DFT results

According to LDA, Mo2V (I4/mmm) has a cell volume per atom of 14 Å3/atom.